DFT results

With SCAN, we obtain for TiV2NbO8 (Cmm2) (-3% uniaxial strain along [001]) a density of states within about 0.4 eV of the Fermi level of 0.271 states/eV per atom, a spin polarisation near the Fermi level of 98.51 % and a largest spin moment on one atom of 1.411 μB. With DFT (PBEsol), we obtain for CaMgGe (F-43m, #216) a hole mass (harmonic mean over directions) of 1.027 m_e, a shear modulus (Hill average) of 30.46 GPa, a Young's modulus (Hill average) of 74.32 GPa, an elastic constant C11 of 97.92 GPa and an elastic constant C12 of 17.39 GPa. Calculations on an isolated sheet of BiSbSTe2 (+3% biaxial strain in its plane) with DFT (PBEsol) yield an energy relative to the unstrained cell of 13.46 meV/atom and a mean in-plane stress, positive in tension of 2.280 N/m. With DFT (PBE), we obtain for Sc2InYN4 (Cmmm, #65) (remark: doubtful) a static permittivity of 131.1. Calculations on PtSbTe3 (R-3m, #166) with vdW-DF2 yield a density of states within about 0.2 eV of the Fermi level of 0.530 states/eV per atom. With hybrid DFT (HSE06), we obtain for La4O4SSe (P2/m, #10) a calculated smallest direct gap of 4.037 eV. With DFT-LDA, we obtain for an isolated sheet of Hf2TiS6 (+1% biaxial strain in its plane) an electron affinity of 5.81 eV. Calculations on MgMnSeTe (Pm, #6) (-1% uniaxial strain along [001]) with PET-OMat-S (machine-learned potential) yield a volume of 23.0 Å³/atom.